Computed values

## nickel disilicide (111) (Fm-3m)/gallium arsenide (110) (F-43m) stack
r²SCAN+rVV10 results
shortest distance across: 2.35 Å
interface dipole: 0.112 eV

## I4/mmm Rb2HgO2(101) on P63/mmc Li3P(10-10), fit 2
r²SCAN+rVV10 results
work of separation: 0.624 J/m²
shortest distance across: 1.87 Å
interface dipole: -1.21 eV

## silica(100) (P4_12_12) on a copper indium diselenide (110) (I-42d) substrate
r²SCAN+rVV10 with HSE06 band edges results
valence offset (film less substrate): -2.89 eV
conduction offset (film less substrate): 3.92 eV

## baddeleyite-type zirconia(−111) with a vanadium(110) overlayer
r²SCAN+rVV10 results
remark: this method failed a lab check: a work of adhesion's change between two substrates
work of separation: 2.62 J/m²
work of adhesion (at most twice the metal's surface energy): 2.62 J/m²
contact angle: 95.9 degrees